Compound	Space group	Case	Theory	Remark	Surface energy [J/m²]	experiment
As1 Cu1 K2 (010) surface	Cmcm, no. 63	film thickness 7.6 Å	GGA-PBE	-	0.41	-
In (110) surface	Im-3m, no. 229	film thickness 13.1 Å	LDA	-	0.53	In (I4/mmm): mean surface energy 0.674 J/m² (high temperature, near melting point)
In1 N2 Sc1 (010) surface	Pmmn, no. 59	film thickness 6.8 Å	PET-MAD-S 1.6 (machine-learned potential)	-	1.13	-
Co1 Mn1 Ni1 Pd1 (110) surface	Pmm2, no. 25	film thickness 8.5 Å	WC	doubtful: it includes the strain energy of another functional's geometry	1.93	-
Al2 O5 Si1 (001) surface	Cmcm, no. 63	film thickness 13.6 Å	GGA-PBEsol	-	1.57	-
Mg2Ge3O8	C2/m	(100) surface, 14.6 Å film	MACE-MPA-0+D3(BJ) (machine-learned potential)	-	1.23	-
D019 LaAl3 (0001) surface	-	film thickness 9.2 Å	GGA-PBEsol	-	1.26	-
KH2N	P42/ncm	(100) surface, 7.4 Å film	PET-OMat-S+D3(BJ) (machine-learned potential)	-	0.22	-
PtInGa	F-43m	(110) surface, 8.7 Å film	revPBE	doubtful: it includes the strain energy of another functional's geometry	0.75	-
Al2 Cu1 Ni1 (110) surface	P4/mmm, no. 123	film thickness 10.2 Å	r²SCAN	-	1.48	-
orthorhombic PdSi (001) surface	-	film thickness 6.1 Å	GGA-PBE	doubtful: it includes the strain energy of another functional's geometry	1.53	-
Al1 N3 Sc2 (10-10) surface	P-3m1, no. 164	film thickness 8.1 Å	GGA-PBE	-	2.93	-
Fe1 Nb1 Sb1 (110) surface	F-43m, no. 216	film thickness 4.2 Å	r²SCAN+rVV10	doubtful	2.22	-
Al1 Ga1 N2 (11-20) surface	P3m1, no. 156	film thickness 9.4 Å	LDA	doubtful: it includes the strain energy of another functional's geometry	2.26	-
beta-FeB (001) surface	-	film thickness 8.0 Å	GGA-PBE	-	2.72	-
Ag1 Al1 (11-20) surface	R-3m, no. 166	film thickness 7.3 Å	GGA-PBEsol	-	1.01	-
As2 Ta1 (001) surface	C2/m, no. 12	film thickness 13.5 Å	PW91	doubtful: it includes the strain energy of another functional's geometry	1.82	-
Sc2 Se3 (010) surface	Pnma, no. 62	film thickness 3.8 Å	SevenNet-l3i5 (machine-learned potential)	-	0.26	-
Al1 B1 Be1 (110) surface	F-43m, no. 216	film thickness 3.5 Å	PBE+D3(BJ)	doubtful: it includes the strain energy of another functional's geometry	2.17	-
Ag4SeTe	Pc	(010) surface, 4.3 Å film	r²SCAN	-	0.33	-
Au2 Ca2 Pb1 (100) surface	P4/mbm, no. 127	film thickness 7.9 Å	PBEsol+D3(BJ)	doubtful: it includes the strain energy of another functional's geometry	1.38	-
InGaPAs	R3m	(11-20) surface, 8.3 Å film	LDA	doubtful: it includes the strain energy of another functional's geometry	0.78	-
WZ InP (10-10) surface	-	film thickness 7.3 Å	PBE+D3(BJ)	doubtful: it includes the strain energy of another functional's geometry	0.72	InP (F-43m): surface energy 0.86 J/m² (single crystal, (110) face, indentation bend fracture)
rutile RuO2 (001) surface	-	film thickness 7.7 Å	GGA-PBE	doubtful: it includes the strain energy of another functional's geometry	1.77	-